Computed values

amorphous HfO<sub>2</sub> with 6.7×10¹⁴ OH/cm², reaction HfCl4 → HfCl3* + Cl* at a full inhibitor layer of butyl(dimethylamino)dimethylsilane (bound by SiMe2(nBu)(NMe2) + H* → SiC6H15* + C2H7N; 2.5 per nm²), 1.19 nm² surface unit cell, gas-phase pressure of 10 Pa
functional: transition-state theory on HSE06-D3(BJ)//r2SCAN+rVV10
remark: not checked against measurements; from a constrained structure, not a true saddle; one patch of a glass that a learned potential made; the top may be a constrained point on the way into the layer; the top of the way in, as none of the reaction's own was located; with estimated vibrations
Arrhenius activation energy E<sub>a</sub> with the adsorbed state as initial state, T = 250 °C: 1.13 eV
log10(k/s⁻¹) from the adsorbed state at 250 °C: 0.0
log10 of the reaction probability per impingement at T = 250 °C: -11.4